Calculated properties

formula; symmetry; functional; net moment [μB per atom]
LuZnIn; P-62m; r²SCAN; 0.0
CsPtPb; F-43m; r²SCAN; 0.0
Gd2BeB7; Pmc21; GGA-PBE; 0.0
LaLuAl2O6; Pmn2_1; r²SCAN; 0.0
Cs2CuAs; Cmcm; HSE; 0.0
MgSiF6; I4/m; r²SCAN; 0.0
Nb2V3MoFe3; Imma; r²SCAN; 0.6
YTa2; Fd-3m; GGA-PBE; 0.0
Rh2TeBr4Cl; P-1; r2SCAN+D4; 0.0
Ba2AuP; Cmcm; r²SCAN; 0.0
Ni2CoAl; P4/mmm; r²SCAN; 0.5
Rb3SbS4; Cmc2_1; GGA-PBE; 0.0